When Ba-substituted Pbca ZrO2 (antipolar orthorhombic), Ba/(all cations) = 3.12%, compensating O vacancy site fraction = 1.56% (on a (111) polar-phase template at -3% epitaxial strain, in its own energetically favored orientation, one Zr31BaO63 quasirandom configuration) is calculated with HSE06 on r2SCAN+rVV10 geometries (remark: not checked against measurements), the HOMO energy relative to the polar Pca2_1 film, anion-aligned is -0.05 eV and the anion-aligned conduction band edge, with the polar Pca21 film's conduction band edge as zero is 0.03 eV.
We ran rev-vdW-DF2 on Cl atom transfer from adsorbed SiCl4 to the Si-terminated C54-TiSi2(111) surface, leaving SiCl3* (remark: this method missed its lab check) and found that its transition-state energy relative to the adsorbed reactant is 0.61 eV and its transition-state energy referenced to the vapour-phase reactant is 0.22 eV.
We ran PBEsol on Cu substituting for Co at the coincidence interface of Si-terminated CoSi2(111) with Ti(0001) (one solute atom per 0.86 nm², matched at 7:12 surface cells, rotated by 10.9°, Ti strained by -2.2% and -2.2%) (remark: not checked against measurements; an idealized interface, with no sites tried inside the Ti; the partner has distorted; the interface was relaxed in a higher electronic state) and found that its energy change on moving the solute from a substitutional site in bulk CoSi2 to the most stable segregation site is -0.12 eV.
We ran r2SCAN+rVV10 on the reaction TiCl2* → TiCl* + Cl* (further dissociation; following TiCl4 → TiCl3* + Cl* and then TiCl3* → TiCl2* + Cl*; the grafted Ti is bonded to four Ru of the surface) on bare Ru(0001) (1.01 nm² cell) (remark: not checked against measurements) and found that its E_rxn is 0.70 eV and its reaction energy to the product at the most stable site found is 0.64 eV.
When gaseous TaCl2(OMe)⁻ (doublet, anion of: dichloro(methoxo)tantalum) is calculated with ωB97X-D3(BJ), the energy of zero-point vibrations is 1.165 eV and the highest harmonic frequency is 3075 cm-1.
When AsH3 adsorbed on a clean amorphous InGaZnO4 surface (coverage 0.86 × 10¹⁴ cm⁻², molecular state) is calculated with HSE06-D3//r2SCAN+rVV10 (remark: not checked against measurements; one small patch, and a learned potential made the glass), the energy of adsorption, negative when adsorption is favorable is -1.06 eV.
We ran CCSD(T)//PBE0-D3(BJ) on the gas-phase reaction TaCl3(OiPr)2 → TaCl3(OiPr) + OiPr (remark: not checked against measurements) and found that its enthalpy of bond dissociation at 298 K is 430.2 kJ mol⁻¹.
We ran r2SCAN+rVV10//rev-vdW-DF2 on Cp adsorbed on N-terminated ε-TaN(10-11) (remark: the same calculation in rev-vdW-DF2 missed its lab check) and found that its formation energy (reference species: CH4(g), H2(g)) is 4.08 eV.
When the etch step (*Si)2(*SiH)GeH + HCl(g) → (*Si)(*SiH)GeHCl + *SiH (HCl breaking the Ge-Si back bond; Ge in place of the reacting Si atom) on Si(100)-(2×1), with one H on each dimer atom (1.18 nm² cell) is calculated with r2SCAN+rVV10 (remark: not checked against measurements), the energy of the product relative to the separated reactants is 0.12 eV.
We ran r2SCAN on a complex of C on the Si site and Mg on the Si site in α-quartz silica (space group P3_221) (charge -1, C1 symmetry, local vibrational mode: the 2nd highest of 2) and found that its fraction of the mode's kinetic energy localized on the defect's C atom is 0.63, its fraction of the mode's kinetic energy on an O atom 1.32 Å from the defect's C (larger fraction of 2 such atoms) is 0.13, its proportion of the vibrational mode's kinetic energy carried by an O neighbour 1.32 Å away from the C of the defect (lesser share of 2 such neighbours) is 0.12 and its inclination to the c axis of the motion of the carbon atom in the defect is 51 deg.
When Ta on the Al site in alpha-alumina (lowest formation energy configuration for each q) is calculated with DD-r2SCAN (remark: not checked against measurements), the relaxation volume ΔV_rel of the 0 charge state is 10.7 Å^3.
We ran rev-vdW-DF2//r2SCAN+rVV10 on phenylphosphonic acid adsorbed on bare copper(111) (cell footprint 0.88 nm²) (remark: this method missed its lab check on desorption) and found that its adsorption energy for molecular (undissociated) adsorption, negative if favorable is -1.06 eV.